{"compound": "Te2Se", "space_group": "R3m", "system": "-3% (0001) biaxial strain", "method": "MACE-MPA-0+D3(BJ) (machine-learned potential)", "energy relative to the unstrained cell [meV/atom]": 11.09, "mean in-plane stress, positive in tension [GPa]": -2.094}
{"compound": "CaMgSe2", "space_group": "P4/mmm", "system": "-1% (100) biaxial strain", "method": "PBEsol+D3", "energy relative to the unstrained cell [meV/atom]": 1.814, "mean in-plane stress, positive in tension [GPa]": -1.292}
{"compound": "4H-SiC", "system": "under +3% shear between [0001] and [1-100]", "method": "PBEsol", "energy relative to the unstrained cell [meV/atom]": 4.560, "shear stress [GPa]": 4.658}
{"compound": "BaCa4Cd", "space_group": "P4/mmm", "system": "+3% biaxial strain in the (001) plane", "method": "PET-OMAD-S (machine-learned potential)", "energy relative to the unstrained cell [meV/atom]": 4.712, "mean in-plane stress, positive in tension [GPa]": 0.657}
{"compound": "A15 V3Ge", "system": "under +1.2% shear between [001] and [110]", "method": "SevenNet-0 (machine-learned potential)", "energy relative to the unstrained cell [meV/atom]": 0.326, "shear stress [GPa]": 0.642}
{"compound": "KSbS2", "space_group": "C2/c", "system": "ε_[010] = +1.5%, uniaxial", "method": "r2SCAN", "energy relative to the unstrained cell [meV/atom]": 0.269, "uniaxial stress, positive in tension [GPa]": 0.184}
{"compound": "Heusler NbRu2Al", "system": "+1.6% [001] uniaxial strain, lateral dimensions fixed", "method": "SevenNet-0 (machine-learned potential)", "energy relative to the unstrained cell [meV/atom]": 3.201, "uniaxial stress, positive in tension [GPa]": 4.231}
{"compound": "fluorite-type CoSi2", "space_group": "Fm-3m", "system": "+3% biaxial strain in the (110) plane, other dimensions held", "method": "GFN1-xTB (tight binding)", "energy relative to the unstrained cell [meV/atom]": 26.21, "mean in-plane stress, positive in tension [GPa]": 9.224}
{"compound": "open-framework Si (Si24)", "system": "ε_[010] = +1.6%, uniaxial", "method": "BEEF-vdW", "energy relative to the unstrained cell [meV/atom]": 3.016, "uniaxial stress, positive in tension [GPa]": 2.785}
{"compound": "YLuV2Se8", "space_group": "I-4", "system": "(001)-plane biaxial strain: +1.5%, cell clamped out of plane", "method": "PET-MAD-S 1.6 (machine-learned potential)", "energy relative to the unstrained cell [meV/atom]": 5.271, "mean in-plane stress, positive in tension [GPa]": 2.214}
{"compound": "Al2O3", "space_group": "R3m", "system": "-1.2% (10-10) biaxial strain", "method": "PBEsol", "energy relative to the unstrained cell [meV/atom]": 2.984, "mean in-plane stress, positive in tension [GPa]": -4.343}
{"compound": "Y2GeO5", "space_group": "Cmc2_1", "system": "+1% (001) biaxial strain", "method": "SevenNet-l3i5 (machine-learned potential)", "energy relative to the unstrained cell [meV/atom]": 1.815, "mean in-plane stress, positive in tension [GPa]": 2.039}
{"compound": "CoNi5", "space_group": "P4/mmm", "system": "ε_[110] = +1.6%, uniaxial", "method": "MEAM (force field)", "energy relative to the unstrained cell [meV/atom]": 1.417, "uniaxial stress, positive in tension [GPa]": 2.621}
{"compound": "ordered Mg0.2Cd0.8S0.4Se0.6", "space_group": "Imm2", "system": "(001)-plane biaxial strain: +3%, cell clamped out of plane", "method": "r2SCAN", "energy relative to the unstrained cell [meV/atom]": 16.49, "mean in-plane stress, positive in tension [GPa]": 3.074}
{"compound": "Ag2HgSnS4", "space_group": "I-42m", "system": "ε_[001] = +1%, uniaxial", "method": "PBEsol", "energy relative to the unstrained cell [meV/atom]": 0.198, "uniaxial stress, positive in tension [GPa]": 0.269}
{"compound": "Na2TaBiO6", "space_group": "R3", "system": "-1.6% (0001) biaxial strain", "method": "PET-OMat-S (machine-learned potential)", "energy relative to the unstrained cell [meV/atom]": 4.036, "mean in-plane stress, positive in tension [GPa]": -3.336}
{"compound": "GaAl2B2N5", "space_group": "R3m", "system": "-2.25% biaxial strain in the (0001) plane, other dimensions held", "method": "PET-OMat-S (machine-learned potential)", "energy relative to the unstrained cell [meV/atom]": 16.19, "mean in-plane stress, positive in tension [GPa]": -13.33}
{"compound": "Ga3AlNAs3", "space_group": "Pm", "system": "-0.5% (001) biaxial strain", "method": "HSE06", "energy relative to the unstrained cell [meV/atom]": 0.803, "mean in-plane stress, positive in tension [GPa]": -0.992}
{"compound": "ordered Mg0.5Cd0.5S0.25Se0.75", "space_group": "P3m1", "system": "-1% (11-20) biaxial strain", "method": "PBEsol", "energy relative to the unstrained cell [meV/atom]": 1.082, "mean in-plane stress, positive in tension [GPa]": -0.651}
{"compound": "CdZn3S3Se", "space_group": "R3m", "system": "+4.5% shear strain between [0001] and [11-20]", "method": "vdW-DF-cx", "energy relative to the unstrained cell [meV/atom]": 2.639, "shear stress [GPa]": 0.833}
{"compound": "TaNbCo2Si2", "space_group": "P-4m2", "system": "+0.75% biaxial strain in the (001) plane", "method": "WC", "energy relative to the unstrained cell [meV/atom]": 1.985, "mean in-plane stress, positive in tension [GPa]": 2.925}
{"compound": "SrNiF6", "space_group": "R-3m", "system": "(11-20)-plane biaxial strain: -4.5%, cell clamped out of plane", "method": "r2SCAN+rVV10", "energy relative to the unstrained cell [meV/atom]": 33.24, "mean in-plane stress, positive in tension [GPa]": -11.54}
{"compound": "ordered Ti2Mo0.5W0.5Al3", "space_group": "C2/m", "system": "ε_[010] = -0.8%, uniaxial", "method": "PET-OMat-S (machine-learned potential)", "energy relative to the unstrained cell [meV/atom]": 0.449, "uniaxial stress, positive in tension [GPa]": -1.106}
{"compound": "HfNiCuIn", "space_group": "F-43m", "system": "(001)-plane biaxial strain: -3%, cell clamped out of plane", "method": "PET-OMat-S (machine-learned potential)", "energy relative to the unstrained cell [meV/atom]": 27.33, "mean in-plane stress, positive in tension [GPa]": -9.940}